{"compound": "WTeO6", "space_group": "R-3, no. 148", "method": "GW (G0W0@PBE)", "calculated band gap Eg [eV]": 2.89}
{"compound": "Cs2Au2Br5Cl", "space_group": "Fmm2, no. 42", "system": "-3% isotropic strain within the (001) plane", "method": "HSE06@PBE", "remark": "doubtful: the step to a band edge, which was taken from another method's bands, may not hold here", "calculated band gap Eg [eV]": 0.84}
{"compound": "AlIn3N2As2", "space_group": "Pm, no. 6", "system": "uniaxial strain ε = -1.5% along [100]", "method": "PBE+D3(BJ)", "calculated band gap Eg [eV]": 0.00}
{"compound": "Pb3Se2Te", "space_group": "C2/c, no. 15", "method": "DFT-HSE06", "calculated band gap Eg [eV]": 0.96}